BaCr2ReO6 (space group P6_322) by PBEsol with spin-orbit coupling in second variation → orbital contribution μL to the moment of the most magnetic atom in PBEsol -0.034 μB